When a neutral Zn vacancy (next to 1 Se and 3 Te) in ordered ZnS$_{0.2}$Se$_{0.4}$Te$_{0.4}$ [Cm, No. 8] (30-atom supercell, elemental reference states) is calculated with SevenNet-0 (machine-learned potential), the formation energy is 1.53 eV.

We ran HSE on a neutral Sc vacancy in ScCu$_4$P$_2$ [P4$_2$/mnm, No. 136] (28-atom supercell, elemental reference states) (remark: doubtful: it includes the strain energy of another functional's geometry) and found that its formation energy is 3.26 eV.

We ran mBEEF on a neutral Sn vacancy in La2PbSnO6 [R3] (40-atom cell, from the pure elements) (remark: doubtful: it includes the strain energy of another functional's geometry) and found that its formation energy is 5.30 eV.

When a neutral Si vacancy in Ta$_2$TiC$_2$Si [I4mm, No. 107] (30-atom supercell, elemental reference states) is calculated with SCAN+rVV10 (remark: doubtful: it includes the strain energy of another functional's geometry), the formation energy is 1.53 eV.

We ran HSE on a neutral Zn interstitial in ordered Cd$_{0.5}$Zn$_{0.5}$Te [P3m1, No. 156] (36-atom supercell, elemental reference states) and found that its formation energy is 1.80 eV.

When a neutral C-on-N antisite (site 2 of 3) in Ti$_4$V$_2$C$_3$N$_3$ [P3m1, No. 156] (48-atom supercell, elemental reference states) is calculated with GAM (remark: doubtful: it includes the strain energy of another functional's geometry), the formation energy is 1.36 eV.

When a neutral Mg vacancy in MgScHfFe [P4mm, No. 99] (32-atom supercell, elemental reference states) is calculated with GGA-PBEsol, the formation energy is 1.38 eV.

We ran HSE on a neutral Cr vacancy (site 1 of 2) in Ag$_2$Cr$_3$TaS$_8$ [P2/m, No. 10] (28-atom supercell, elemental reference states) (remark: not the ground state; doubtful: it includes the strain energy of another functional's geometry) and found that its formation energy is 5.69 eV.